DFT results

r2SCAN+rVV10 run on Yb-doped zinc-blende AlN (25% of cations replaced), zero stress, one Al36Yb12N48 special quasirandom structure (SQS) finished: average Bader charge of Al = 2.48 e, average Bader charge of Yb = 1.89 e, average Bader charge of N = -2.33 e
optB88-vdW//rev-vdW-DF2 run on SiF2CH3(ads) → CH3(ads) + SiF2(ads) on Mo3Si(110) with Si termination (remark: not checked against measurements) finished: ΔrE for separately adsorbed species = 0.21 eV
r²SCAN run on amorphous gallium-zinc oxide (2:1 Ga:Zn), Zn atom (bonded to 4 O; 3.00 Å from the defect) at an O vacancy holding one H (charge -1; as H on metal; the missing O was bonded to 3 Ga; nearest metals Ga at 1.8 Å, Ga at 2.4 Å, Ga at 2.5 Å, Ga at 2.6 Å and Zn at 3.0 Å) (remark: not checked against measurements; a learned potential made the glass; metals trap two of the electrons, and in HSE06 such forms are almost never as stable as charge +1; without the cell's charged background, about 0.2 eV higher per unit of positive charge; with the core hole its sign may differ) finished: initial-state contribution to the Zn 1s binding energy shift from the average over Zn atoms in the defect-free film = 0.02 eV, change in the atom's initial-state Zn 1s binding energy on introducing the defect = 0.23 eV
PBEsol + Boltzmann transport with a constant relaxation time run on Pt3Sb2 in Ibam, r2SCAN structure, axes c < a < b (remark: the same calculation in r2SCAN missed its lab check on Hall coefficients for a constant mean free path; the mean Hall coefficient's sign depends on the scattering that is assumed) finished: ordinary low-field Hall coefficient RH for B ∥ a at 295 K (negative for electrons) = 3.81 ×10⁻¹⁰ m³/C, ordinary Hall coefficient for B ∥ b and ωcτ ≪ 1 at 295 K (RH < 0 for electrons) = 1.51 ×10⁻¹⁰ m³/C, 295 K low-field ordinary Hall coefficient (B along c, electrons negative, holes positive) = 0.695 ×10⁻¹⁰ m³/C, orientationally averaged weak-field ordinary Hall coefficient at 295 K = 2.00 ×10⁻¹⁰ m³/C
r2SCAN+rVV10 + harmonic transition-state theory on rescaled r2SCAN geometries and vibrations run on Rh in Fm-3m, He migration by the interstitial mechanism (remark: not checked against measurements; rough, as the barrier is comparable to kT; most of the impurity would be trapped at vacancies, so a measured diffusivity would be lower) finished: log10 of the diffusion coefficient in m²/s at 100 °C = -9.5, log10 of the diffusion coefficient in m²/s at 400 °C = -8.6, log10 of the diffusion coefficient in m²/s at 800 °C = -8.2, Arrhenius activation energy Ea of diffusion at 400 °C = 0.15 eV, log₁₀[D₀/(m² s⁻¹)] at 400 °C = -7.4
r²SCAN run on amorphous oxide with a metal composition of In:Ga:Zn = 5:1:6, Ga atom (bonded to 4 O at 1.85 to 1.89 Å), quenched sample no. 3, free of defects (remark: such values missed their lab check; a learned potential made the glass) finished: ⁷¹Ga quadrupole coupling C_Q (eQV_zz/h) = 22.5 MHz, asymmetry parameter of the nuclear quadrupole interaction = 0.85
optB88-vdW//rev-vdW-DF2 run on reaction Ru(dmbd)* → Ru(CH3C(CH)C(CH2)CH3)* + H* on Ru(0001), dmbd: 2,3-dimethylbutadiene (remark: this method puts whole depositions too far uphill) finished: ΔrE for separately adsorbed species = -0.03 eV
HSE run on monoclinic hafnium dioxide, N_O, at the O site with 3 Hf neighbors (average distance 2.08 Å), spin moment 1 μB in the +2 charge state and 0 μB in the +1 charge state, with the +1 charge state in a metastable structure (remark: it has rearranged away from the named sites; one charge is never the lowest (negative U); the host also self-traps holes; such energies were too low in their lab check) finished: Eem for hole capture at q = +1 (vertical, if radiative) = 0.35 eV, E_abs for hole photoemission to the valence band from q = +2 (vertical) = 3.40 eV
r2SCAN+rVV10//rev-vdW-DF2 run on the reaction 1/2 CoSi(s) + SiH2I2(g) → 1/2 CoSi2(s) + 1/2 SiI4(g) + H2(g) (remark: not checked against measurements) finished: reaction energy (electronic) = -0.19 eV, Gibbs free energy change at 200 °C for gaseous reactants and products each at 1 bar = -0.37 eV, Gibbs free energy change at 300 °C for gaseous reactants and products each at 1 bar = -0.40 eV, Gibbs free energy change at 400 °C for gaseous reactants and products each at 1 bar = -0.43 eV
r2SCAN+rVV10 run on 1T-HfSe2 monolayer, free-standing, with one top-side Se point vacancy and one Nb atom, adatom binding site reached from the lower side (remark: this method missed its lab check) finished: height above the mid-plane of the sheet = -2.04 Å
PBE0-D3(BJ)//ωB97X-D3(BJ) run on gas-phase dissociative ionization e⁻ + Hf(OiPr)3 → Hf(OiPr)2 + OiPr⁺ (rearranged) + 2 e⁻ (remark: not checked against measurements) finished: thermochemical reaction threshold ΔE(0 K) = 10.59 eV
LAK on r2SCAN geometries run on InGaZnO4 with an amorphous structure, O atom (neighbours Ga at 1.80 Å (which has 4 O), Zn at 1.86 Å (4 O), In at 2.18 Å (6 O); 2.37 Å from the defect) at interstitial H (charge 0; as H on metal; nearest metals Zn at 1.9 Å, In at 2.7 Å, Ga at 2.9 Å, Ga at 3.2 Å and In at 3.2 Å) (remark: a learned potential made the glass; the structure isn't a minimum in HSE06; this form is never the stable one in HSE06) finished: s contribution to the local spin moment in the PAW sphere = 0.005 electrons, p contribution to the atom's net spin in its projector augmented-wave (PAW) sphere = 0.134 electrons
r2SCAN-D4//ωB97X-D3(BJ) run on the gas-phase dissociative electron attachment e⁻ + Pt(CO)2(NH3) → Pt(CO)(NH3)⁻ + CO (remark: not checked against measurements) finished: thermochemical reaction threshold ΔE(0 K) = 0.43 eV
PW6B95-D3(BJ)//ωB97X-D3(BJ) run on gas-phase oxidative addition of Si2H6 to Co(CH2CHCH2)(CO)2 to form Co(CH2CHCH2)(SiH3)2(CO)2 (remark: the same calculation in ωB97M-V missed its lab check on transition metals' reaction enthalpies; the bond is only partly broken in the product) finished: molar reaction enthalpy ΔrH at T = 298 K = -53.8 kJ mol⁻¹
RPBE//rev-vdW-DF2 run on Co(CH2CHCH2)(CO)2 adsorbate on Co(0001) (remark: the same calculation in rev-vdW-DF2 missed its lab check) finished: formation energy referenced to solid Co and gas-phase CH4, H2O and H2 = 7.35 eV
r2SCAN+rVV10 run on polar orthorhombic (Pca21) Hf0.5Zr0.5O2, (111) film at +3% biaxial strain, one quasi-random Hf16Zr16O64 cell, uniform polarization reversal with the polar and spacer layers swapping roles (remark: another path to the same state is lower) finished: volume per cation at the transition state = 36.03 Å³, computed VBM–CBM gap (at the transition state) = 5.07 eV
HSE06 (relaxed in HSE06) run on interstitial H in amorphous In-Ga oxide (In:Ga = 1:1) (remark: a learned potential made the glass; not checked against measurements; leaves out levels buried in the valence band; some of its traps are shallow in r2SCAN, and may ionise in a larger cell) finished: standard deviation over sites of the filled Kohn-Sham defect level (charge -1, as a hydroxyl beside two trapped electrons) = 0.36 eV
PBEsol at r2SCAN's lattice run on elemental silicon (Si), (B_Si + N_Si) complex, charge -1, C3v symmetry, local vibrational mode: the 2nd highest of 2, 2-fold degenerate finished: harmonic vibrational frequency (64-site supercell, single k-point) = 653 cm⁻¹
r2SCAN with HSE06 band edges run on rhombohedral lead zirconate titanate 50/50 (Pb2ZrTiO6) in R3m, No. 160, H_i (remark: a lower state may be missing; the host's gap is unsure) finished: (1+/1-) defect level above the top of the valence band = 3.13 eV, (1+/1-) defect level below the bottom of the conduction band = 0.75 eV
a collision-limit estimate on ωB97M(2)//PBE0-D3(BJ) run on gas-phase reaction [Ta(OMe)5]2 → 2 Ta(OMe)5 (remark: not checked against measurements) finished: log₁₀ of the upper-bound high-pressure-limit rate coefficient in s⁻¹ at 200 °C = 3.3, log₁₀ of the upper-bound high-pressure-limit rate coefficient in s⁻¹ at 300 °C = 6.4, log₁₀ of the upper-bound high-pressure-limit rate coefficient in s⁻¹ at 400 °C = 8.6
ωB97M-V//r2SCAN+rVV10 run on HCOOH on the bare (110) surface of rutile TiO2, not dissociated, surface concentration 0.87E14 cm-2 (remark: depends on the slab's thickness; at best metastable, as a reacted form is lower in r2SCAN+rVV10) finished: adsorption energy, negative when adsorption is favourable = -1.39 eV
r²SCAN run on α-quartz silicon dioxide in P3221, No. 154, (C_Si + C_Si) complex, charge +1, C1 symmetry, atom: the defect's C with the longer distance to its nearest O, with 3 O as neighbours finished: on-site IFC along the stiffest principal axis (rest of the lattice fixed) = 78.4 eV/Å², on-site IFC (intermediate axis, other atoms fixed) = 71.8 eV/Å², on-site force constant along the softest direction (all other atoms fixed) = 20.2 eV/Å²
PBE0-D3(BJ)//ωB97X-D3(BJ) run on the gas-phase dissociation SbH2(NEtMe) → SbH(NEtMe) + H (remark: not checked against measurements) finished: 0 K bond dissociation energy = 2.53 eV
r2SCAN + transition-state theory with r2SCAN vibrations run on cubic Al2Sc in Fd-3m, No. 227, 0.2 at% Sc above stoichiometry (remark: this method missed its lab check on diffusion in compounds; a lower path may exist) finished: activation energy for net-transport (not tracer) diffusion of Al at 300 °C = 1.70 eV, lg D of Al at 100 °C, mass-transport diffusivity rather than tracer diffusivity, D in cm² s⁻¹ = -25.4, lg D of Al at 300 °C, mass-transport diffusivity rather than tracer diffusivity, D in cm² s⁻¹ = -17.4, lg D of Al at 400 °C, mass-transport diffusivity rather than tracer diffusivity, D in cm² s⁻¹ = -15.1, Arrhenius prefactor of the net-transport (non-tracer) diffusivity of Al = 0.004 cm²/s, activation volume for net-transport (non-tracer) diffusion of Al = 0.58 atomic volumes
PBE0-D3(BJ)/SMD//B3LYP-D4 with no outer waters and a literature proton hydration energy run on aqueous equilibrium [Bi(C2H3N3)(H2O)7]³⁺ ⇌ [Bi(C2H3N3)(OH)(H2O)4]²⁺ + 2 H2O + H⁺, ligand, in any protonation state: 1,2,4-triazole (remark: the same calculation in ωB97M-V/SMD missed its lab check; the method's mean absolute error on like measurements is 4.1 log units) finished: acid ionization constant (pK_a) at 25 °C = -0.6
HSE06-D3(BJ)//r2SCAN+rVV10 with a ωB97M-V cluster correction run on hydrogen-passivated Si0.5Ge0.5(100)-2×1 surface with a single H bonded to every dimer atom, etch step (*Ge)2(*GeH)Si(OH) + H2O(g) + H2O(g) → (*Ge)(*GeH)Si(OH)2 + *GeH + H2O(g) (H2O breaking the Si-Ge back bond, with a second H2O as the proton's relay), fourfold-coordinated Si, initially 1.66 Å from O and 2.39/2.39/2.46 Å from its Ge neighbors, 2.39 Å bond dissociates, 1.22 nm² simulation cell (remark: r2SCAN+rVV10 missed its lab check on barriers; one random arrangement of the alloy) finished: ΔE‡ relative to the adsorbed reactants = 1.60 eV, ΔE‡ measured from the separated reactants = 0.71 eV, transition-state energy relative to the adsorbed products = 1.45 eV
CCSD(T)//ωB97X-D3(BJ) run on the gas-phase ion-pair formation e⁻ + SnF2(NH2)2 → SnF2(NH2)⁻ + NH2⁺ + e⁻ (remark: not checked against measurements) finished: thermochemical reaction threshold ΔE(0 K) = 11.03 eV
r2SCAN+rVV10 run on clean W(110), bis(acetylacetonato)dioxomolybdenum adsorbed, cell footprint 1.48 nm² (remark: the adsorbed molecule has a nearly broken bond) finished: Δμ per cell on adsorption (positive for positive end outward) = 1.08 e Å, adsorption-induced change in work function, ΔW = -1.31 eV, zero-point energy (ZPE) contribution to the adsorption energy = -0.07 eV, adsorption entropy ΔS_ads at 250 °C and 1 bar, harmonic approximation = -267 J/(mol K)
B2GP-PLYP-D3(BJ)//ωB97X-D3(BJ) run on gas-phase ion-pair formation e⁻ + Ru(CO)3(tBu-dad) → Ru(CO)3⁻ + tBu-dad⁺ + e⁻, tBu-dad: 1,4-di-tert-butyl-1,4-diazabutadiene (remark: not checked against measurements; spin-contaminated) finished: thermochemical reaction threshold ΔE(0 K) = 8.97 eV
r2SCAN+rVV10 run on a single Mo adatom on one layer of pseudomorphic Pd on Cu(111) (remark: this method missed its lab check on metal adatoms; a lower site may have been missed; the adatom is metastable, as it's lower once it enters or rearranges the surface; the adatom is partly embedded, or the surface buckles under it; functionals disagree on its spin; the added element's arrangement is assumed) finished: atomic adsorption energy with respect to the isolated atom (negative means binding) = -3.057 eV
r2SCAN+rVV10 run on freestanding ZrO2 membrane with (112) faces and 10 cation layers, derived from the tetragonal P42/nmc polymorph, indices defined for lattice constants 3.6, 3.6, 5.2 Å, nothing adsorbed (remark: not checked against measurements) finished: longitudinal surface stress along the 5.08 Å edge of the surface cell (negative if compressive) = -2.20 N/m, τ⊥ (surface stress normal to the 5.08 Å cell edge, tension positive) = 5.35 N/m, absolute in-plane shear surface stress parallel to the 5.08 Å cell edge = 0.02 N/m
scalar-relativistic Hartree-Fock run on lithium–chlorine neutral-atom pair in isolation, lowest-energy state found, with respect to the isolated atoms (remark: not checked against measurements) finished: interaction energy at a separation of 0.25 Å = 861.3 eV, interaction energy at a separation of 0.3 Å = 601.9 eV, interaction energy at a separation of 0.35 Å = 428.5 eV, interaction energy at a separation of 0.4 Å = 309.3 eV, interaction energy at a separation of 0.45 Å = 226.7 eV, interaction energy at a separation of 0.5 Å = 168.9 eV